Computed values

When an isolated pair of neutral O and Te atoms (lowest electronic state found, relative to the separate atoms) is calculated with scalar-relativistic r2SCAN (remark: not checked against measurements), the E_int at R = 1.1 Å is 39.48 eV, the E_int at R = 1.2 Å is 21.04 eV, the E_int at R = 1.3 Å is 9.711 eV, the E_int at R = 1.4 Å is 2.944 eV, the E_int at R = 1.5 Å is -0.946 eV and the E_int at R = 1.6 Å is -3.046 eV.
We ran scalar-relativistic Hartree-Fock on an isolated neutral Ge–Xe atom pair (lowest state found, E(AB) − E(A) − E(B)) (remark: not checked against measurements) and found that its E_int at R = 2.2 Å is 3.088 eV, its E_int at R = 2.4 Å is 1.616 eV, its E_int at R = 2.6 Å is 0.852 eV, its E_int at R = 2.8 Å is 0.449 eV and its E_int at R = 3 Å is 0.235 eV.
When an isolated neutral Cl–Bi atom pair (lowest state found, E(AB) − E(A) − E(B)) is calculated with scalar-relativistic Hartree-Fock (remark: not checked against measurements), the E_int at R = 0.7 Å is 701.3 eV, the E_int at R = 0.8 Å is 430.4 eV and the E_int at R = 0.9 Å is 274.3 eV.
We ran scalar-relativistic ωB97M-V on an isolated pair of neutral Re atoms (lowest electronic state found, relative to the separate atoms) (remark: not checked against measurements; lacks spin-orbit coupling, which matters here) and found that its E_int at R = 1.8 Å is 1.407 eV and its E_int at R = 2 Å is -0.755 eV.
We ran scalar-relativistic Hartree-Fock on a neutral Cd atom interacting with a second neutral Cd atom in vacuum (lowest state found, E(AB) − E(A) − E(B)) (remark: not checked against measurements) and found that its E_int at R = 2.4 Å is 1.655 eV, its E_int at R = 2.6 Å is 0.980 eV, its E_int at R = 2.8 Å is 0.624 eV and its E_int at R = 3 Å is 0.399 eV.
When an isolated neutral In–Xe atom pair (lowest state found, E(AB) − E(A) − E(B)) is calculated with scalar-relativistic ωB97M-V (remark: not checked against measurements), the E_int at R = 2.4 Å is 2.307 eV, the E_int at R = 2.6 Å is 1.183 eV, the E_int at R = 2.8 Å is 0.578 eV, the E_int at R = 3 Å is 0.255 eV, the E_int at R = 3.25 Å is 0.060 eV and the E_int at R = 3.5 Å is -0.019 eV.
When an isolated pair of neutral Li and Ar atoms (lowest electronic state found, relative to the separate atoms) is calculated with scalar-relativistic r2SCAN (remark: not checked against measurements), the E_int at R = 0.25 Å is 909.7 eV, the E_int at R = 0.3 Å is 632.1 eV, the E_int at R = 0.35 Å is 448.8 eV, the E_int at R = 0.4 Å is 324.9 eV, the E_int at R = 0.45 Å is 240.0 eV and the E_int at R = 0.5 Å is 181.4 eV.
When an isolated neutral Hf–Pt atom pair (lowest state found, E(AB) − E(A) − E(B)) is calculated with scalar-relativistic CCSD(T) (remark: not checked against measurements; lacks spin-orbit coupling, which matters here), the E_int at R = 1.8 Å is -0.645 eV and the E_int at R = 2 Å is -4.620 eV.
We ran scalar-relativistic r2SCAN on an isolated neutral Mn–Ag atom pair (lowest state found, E(AB) − E(A) − E(B)) (remark: not checked against measurements) and found that its E_int at R = 0.25 Å is 11879.9 eV, its E_int at R = 0.3 Å is 7620.7 eV, its E_int at R = 0.35 Å is 5123.0 eV, its E_int at R = 0.4 Å is 3568.4 eV, its E_int at R = 0.45 Å is 2562.2 eV and its E_int at R = 0.5 Å is 1891.0 eV.
We ran scalar-relativistic ωB97M-V on an isolated neutral V–Sb atom pair (lowest state found, E(AB) − E(A) − E(B)) (remark: not checked against measurements) and found that its E_int at R = 0.6 Å is 1061.7 eV, its E_int at R = 0.7 Å is 613.7 eV, its E_int at R = 0.8 Å is 380.4 eV, its E_int at R = 0.9 Å is 248.7 eV, its E_int at R = 1 Å is 166.4 eV and its E_int at R = 1.1 Å is 111.4 eV.
When an isolated neutral Ti–Os atom pair (lowest state found, E(AB) − E(A) − E(B)) is calculated with scalar-relativistic LDA (remark: not checked against measurements; lacks spin-orbit coupling, which matters here), the E_int at R = 1 Å is 122.0 eV, the E_int at R = 1.1 Å is 69.03 eV, the E_int at R = 1.2 Å is 36.75 eV, the E_int at R = 1.3 Å is 17.01 eV, the E_int at R = 1.4 Å is 5.156 eV and the E_int at R = 1.5 Å is -1.726 eV.
We ran scalar-relativistic ωB97M-V on an isolated neutral Ca–Se atom pair (lowest state found, E(AB) − E(A) − E(B)) (remark: not checked against measurements) and found that its E_int at R = 1.2 Å is 52.77 eV, its E_int at R = 1.3 Å is 35.40 eV, its E_int at R = 1.4 Å is 24.31 eV, its E_int at R = 1.5 Å is 16.42 eV, its E_int at R = 1.6 Å is 10.48 eV and its E_int at R = 1.8 Å is 2.938 eV.
When an isolated pair of neutral Zn and Ta atoms (lowest electronic state found, relative to the separate atoms) is calculated with scalar-relativistic PBE0 (remark: not checked against measurements), the E_int at R = 0.8 Å is 429.4 eV and the E_int at R = 0.9 Å is 256.4 eV.
When an isolated pair of neutral Cl and Fe atoms (lowest electronic state found, relative to the separate atoms) is calculated with scalar-relativistic CCSD(T) (remark: not checked against measurements), the E_int at R = 0.2 Å is 8445.4 eV, the E_int at R = 0.25 Å is 5312.6 eV, the E_int at R = 0.3 Å is 3475.1 eV, the E_int at R = 0.35 Å is 2351.8 eV, the E_int at R = 0.4 Å is 1633.5 eV and the E_int at R = 0.45 Å is 1168.9 eV.
We ran scalar-relativistic Hartree-Fock on an isolated neutral Cr–I atom pair (lowest state found, E(AB) − E(A) − E(B)) (remark: not checked against measurements) and found that its E_int at R = 0.7 Å is 653.3 eV, its E_int at R = 0.8 Å is 414.7 eV, its E_int at R = 0.9 Å is 274.1 eV, its E_int at R = 1 Å is 182.5 eV, its E_int at R = 1.1 Å is 121.6 eV and its E_int at R = 1.2 Å is 80.70 eV.
We ran scalar-relativistic LDA on an isolated neutral Fe–As atom pair (lowest state found, E(AB) − E(A) − E(B)) (remark: not checked against measurements) and found that its E_int at R = 0.25 Å is 8951.5 eV, its E_int at R = 0.3 Å is 5837.4 eV, its E_int at R = 0.35 Å is 3997.6 eV, its E_int at R = 0.4 Å is 2694.8 eV, its E_int at R = 0.45 Å is 1869.2 eV and its E_int at R = 0.5 Å is 1339.3 eV.
We ran scalar-relativistic MP2 on an isolated neutral He–Pt atom pair (lowest state found, E(AB) − E(A) − E(B)) (remark: not checked against measurements; lacks spin-orbit coupling, which matters here) and found that its E_int at R = 1.2 Å is 4.378 eV, its E_int at R = 1.3 Å is 2.189 eV, its E_int at R = 1.4 Å is 1.010 eV, its E_int at R = 1.5 Å is 0.420 eV, its E_int at R = 1.6 Å is 0.164 eV and its E_int at R = 1.8 Å is 0.095 eV.
When an isolated neutral Nb–Rh atom pair (lowest state found, E(AB) − E(A) − E(B)) is calculated with scalar-relativistic ωB97M-V (remark: not checked against measurements), the E_int at R = 1.3 Å is 36.88 eV, the E_int at R = 1.4 Å is 20.05 eV, the E_int at R = 1.5 Å is 9.694 eV, the E_int at R = 1.6 Å is 3.392 eV, the E_int at R = 1.8 Å is -2.300 eV and the E_int at R = 2 Å is -3.677 eV.
We ran scalar-relativistic MP2 on an isolated pair of neutral Ir and Hg atoms (lowest electronic state found, relative to the separate atoms) (remark: not checked against measurements; lacks spin-orbit coupling, which matters here) and found that its E_int at R = 2.4 Å is -0.344 eV and its E_int at R = 2.6 Å is -0.615 eV.
When an isolated pair of neutral Sn and Re atoms (lowest electronic state found, relative to the separate atoms) is calculated with scalar-relativistic ωB97M-V (remark: not checked against measurements), the E_int at R = 0.9 Å is 455.8 eV and the E_int at R = 1 Å is 288.1 eV.
When an isolated pair of neutral Ru and Hg atoms (lowest electronic state found, relative to the separate atoms) is calculated with scalar-relativistic ωB97M-V (remark: not checked against measurements), the E_int at R = 2.6 Å is -0.212 eV.
We ran scalar-relativistic MP2 on an isolated neutral Na–Cs atom pair (lowest state found, E(AB) − E(A) − E(B)) (remark: not checked against measurements) and found that its E_int at R = 1.2 Å is 53.00 eV, its E_int at R = 1.3 Å is 38.39 eV, its E_int at R = 1.4 Å is 28.07 eV, its E_int at R = 1.5 Å is 20.53 eV, its E_int at R = 1.6 Å is 14.96 eV and its E_int at R = 1.8 Å is 7.920 eV.
We ran scalar-relativistic MP2 on an isolated neutral K–Ga atom pair (lowest state found, E(AB) − E(A) − E(B)) (remark: not checked against measurements) and found that its E_int at R = 1.1 Å is 64.94 eV, its E_int at R = 1.2 Å is 44.06 eV, its E_int at R = 1.3 Å is 30.18 eV, its E_int at R = 1.4 Å is 20.95 eV, its E_int at R = 1.5 Å is 14.78 eV and its E_int at R = 1.6 Å is 10.57 eV.
When an isolated neutral S–K atom pair (lowest state found, E(AB) − E(A) − E(B)) is calculated with scalar-relativistic LDA (remark: not checked against measurements), the E_int at R = 0.15 Å is 10675.7 eV, the E_int at R = 0.2 Å is 6122.6 eV, the E_int at R = 0.25 Å is 3882.5 eV, the E_int at R = 0.3 Å is 2681.5 eV, the E_int at R = 0.35 Å is 1866.4 eV and the E_int at R = 0.4 Å is 1320.5 eV.
We ran scalar-relativistic CCSD(T) on an isolated neutral Ge–Zr atom pair (lowest state found, E(AB) − E(A) − E(B)) (remark: not checked against measurements) and found that its E_int at R = 1.6 Å is 10.60 eV, its E_int at R = 1.8 Å is 2.745 eV, its E_int at R = 2 Å is -0.707 eV and its E_int at R = 2.2 Å is -2.109 eV.
When an isolated neutral Cr–Ga atom pair (lowest state found, E(AB) − E(A) − E(B)) is calculated with scalar-relativistic CCSD(T) (remark: not checked against measurements), the E_int at R = 2.2 Å is -0.545 eV and the E_int at R = 2.4 Å is -1.035 eV.
When an isolated neutral Li–Xe atom pair (lowest state found, E(AB) − E(A) − E(B)) is calculated with scalar-relativistic PBE0 (remark: not checked against measurements), the E_int at R = 0.35 Å is 950.3 eV, the E_int at R = 0.4 Å is 689.6 eV, the E_int at R = 0.45 Å is 517.3 eV, the E_int at R = 0.5 Å is 396.5 eV, the E_int at R = 0.6 Å is 240.5 eV and the E_int at R = 0.7 Å is 150.3 eV.
When an isolated neutral Ca–Pb atom pair (lowest state found, E(AB) − E(A) − E(B)) is calculated with scalar-relativistic LDA (remark: not checked against measurements), the E_int at R = 0.3 Å is 9326.0 eV, the E_int at R = 0.35 Å is 6273.8 eV, the E_int at R = 0.4 Å is 4329.1 eV, the E_int at R = 0.45 Å is 3068.3 eV, the E_int at R = 0.5 Å is 2239.8 eV and the E_int at R = 0.6 Å is 1272.5 eV.
We ran scalar-relativistic LDA on an isolated pair of neutral P and W atoms (lowest electronic state found, relative to the separate atoms) (remark: not checked against measurements) and found that its E_int at R = 0.6 Å is 841.8 eV, its E_int at R = 0.7 Å is 494.4 eV and its E_int at R = 0.8 Å is 303.7 eV.
When an isolated neutral Sb–I atom pair (lowest state found, E(AB) − E(A) − E(B)) is calculated with scalar-relativistic LDA (remark: not checked against measurements), the E_int at R = 2.4 Å is -2.703 eV.
When an isolated pair of neutral V and Os atoms (lowest electronic state found, relative to the separate atoms) is calculated with scalar-relativistic Hartree-Fock (remark: not checked against measurements), the E_int at R = 0.3 Å is 9731.5 eV, the E_int at R = 0.35 Å is 6495.3 eV, the E_int at R = 0.4 Å is 4429.5 eV, the E_int at R = 0.45 Å is 3095.2 eV, the E_int at R = 0.5 Å is 2223.2 eV and the E_int at R = 0.6 Å is 1217.5 eV.
We ran scalar-relativistic PBE0 on an isolated neutral P–Re atom pair (lowest state found, E(AB) − E(A) − E(B)) (remark: not checked against measurements; lacks spin-orbit coupling, which matters here) and found that its E_int at R = 1.5 Å is 8.883 eV, its E_int at R = 1.6 Å is 3.495 eV, its E_int at R = 1.8 Å is -1.806 eV and its E_int at R = 2 Å is -3.182 eV.